DFT results

formula; space group; system; method; result; observed
AgGaP2Se6; P-31c; -; r²SCAN; "density 4.77 g/cm³; energy above competing phases 21 meV/atom; cohesive energy 3.04 eV/atom"; AgGaP2Se6 (β, trigonal): density 5.05 g/cm³ (calculated from lattice parameters, X-ray density)
B3Se2S3I; #62; spin-restricted; r²SCAN+rVV10; "density 3.03 g/cm³; cohesive energy 4.18 eV/atom"; -
Rb2AgPS4; #2; -; r²SCAN+rVV10; "density 3.41 g/cm³; energy above competing phases 0 meV/atom; cohesive energy 3.48 eV/atom"; -
K2Mn4As3F; #119; -; r²SCAN+rVV10; "density 4.08 g/cm³; energy above competing phases 36 meV/atom; cohesive energy 3.57 eV/atom"; -
Rb2MnBr5; #123; -; r²SCAN+U; density 3.65 g/cm³; -
ZrCoAs; P63mc; -; r²SCAN; "density 8.01 g/cm³; cohesive energy 5.22 eV/atom; states at Fermi level 0.087 per eV per atom"; -
ZnSeO3·H2O; #14; -; r²SCAN+rVV10; "density 4.09 g/cm³; energy above competing phases 6 meV/atom; cohesive energy 3.73 eV/atom"; density 3.83 g/cm³ (monoclinic)
SnIrO4; #109; -; r²SCAN; "density 9.09 g/cm³; cohesive energy 4.97 eV/atom; states at Fermi level 0.123 per eV per atom"; -
Lu2ZrO5; #63; -; r²SCAN; "density 7.24 g/cm³; energy above competing phases 37 meV/atom; cohesive energy 7.36 eV/atom"; -
Sr7Co2O11; #139; -; r²SCAN; "density 5.33 g/cm³; energy above competing phases 35 meV/atom; cohesive energy 5.13 eV/atom; states at Fermi level 0.32 per eV per atom"; -
Zn3FeInO6; R3m; -; r²SCAN+U; "density 5.90 g/cm³; energy above competing phases 20 meV/atom"; -
Ba2AuTl; #63; -; r²SCAN; "density 8.00 g/cm³; energy above competing phases 175 meV/atom; cohesive energy 2.88 eV/atom; states at Fermi level 0.59 per eV per atom"; -
TlScS2; #194; -; r²SCAN+rVV10; "density 5.71 g/cm³; energy above competing phases -30 meV/atom; cohesive energy 4.79 eV/atom"; -
Ba2GeMoO6; #225; -; r²SCAN+U; density 6.99 g/cm³; -
FeSc3O6; Cm; -; r²SCAN; "density 3.88 g/cm³; energy above competing phases 91 meV/atom; cohesive energy 6.60 eV/atom"; -
Rb3AuS; P63/mmc; -; r²SCAN+rVV10; "density 4.54 g/cm³; energy above competing phases 70 meV/atom; cohesive energy 2.65 eV/atom"; -
TcMnB; #180; -; r²SCAN; "density 8.46 g/cm³; energy above competing phases -16 meV/atom; cohesive energy 5.59 eV/atom; states at Fermi level 0.32 per eV per atom"; -
Mn3Nb6O11; #164; -; r²SCAN+U; "density 6.08 g/cm³; energy above competing phases -48 meV/atom"; -
Na2B2S5; #15; -; GGA-PBE; "density 1.60 g/cm³; energy above competing phases -21 meV/atom; cohesive energy 4.04 eV/atom"; -
Li2ThHg; #225; -; r²SCAN; "density 9.11 g/cm³; cohesive energy 2.43 eV/atom; states at Fermi level 0.243 per eV per atom"; -
GdPt2In; #194; -; r²SCAN; "density 13.42 g/cm³; energy above competing phases -32 meV/atom; cohesive energy 5.48 eV/atom; states at Fermi level 0.48 per eV per atom"; -
Ga2Al4O9; #165; -; r²SCAN; "density 4.88 g/cm³; energy above competing phases 14 meV/atom; cohesive energy 5.93 eV/atom"; -
AgNiF3; #63; -; r²SCAN+U; "density 6.15 g/cm³; energy above competing phases -1 meV/atom"; -
POBrF2; #62; -; r²SCAN+rVV10; "density 2.95 g/cm³; energy above competing phases 22 meV/atom; cohesive energy 3.98 eV/atom"; -
MgMnCl4; P2/c; -; r²SCAN+U+rVV10; "density 2.72 g/cm³; energy above competing phases 1 meV/atom"; -
LaCoC2H; Amm2; -; r²SCAN; "density 6.65 g/cm³; energy above competing phases 50 meV/atom; cohesive energy 5.54 eV/atom; states at Fermi level 0.14 per eV per atom"; -
LiNiMoCl6; #17; -; r²SCAN+U+rVV10; "density 3.17 g/cm³; energy above competing phases 79 meV/atom"; -
TiFeRh2; Fm-3m; -; GGA-PBE; "density 9.08 g/cm³; energy above competing phases 111 meV/atom; cohesive energy 5.85 eV/atom; states at Fermi level 1.59 per eV per atom"; -
TiH; Fm-3m; -; r²SCAN; "density 4.46 g/cm³; cohesive energy 3.87 eV/atom; states at Fermi level 0.777 per eV per atom"; -
SrTiSi2O7; #63; -; r²SCAN; "density 3.68 g/cm³; energy above competing phases 13 meV/atom; cohesive energy 6.46 eV/atom"; -
Ag2CdI4; #82; -; GGA-PBE; "density 4.97 g/cm³; energy above competing phases -2 meV/atom; cohesive energy 2.00 eV/atom"; -
PbSiO3; #82; -; r²SCAN; "density 5.32 g/cm³; cohesive energy 5.47 eV/atom"; PbSiO3 (alamosite, P2/c): density 6.5 g/cm³